At the r2SCAN level, Co3RuIr3 (space group P63/m) shows an energy of formation of 0.1 eV per atom.

At the r2SCAN+U level, K₂FePuO₆ (space group Fm3̄m, #225) shows an electrons per atom (filled shells, Pu 5f) of 4.7, a band centre from the valence band top (filled shells, Pu 5f) of -2.04 eV, an electrons per atom (filled shells, O 2p) of 4.7 and a band centre from the valence band top (filled shells, O 2p) of -2.05 eV.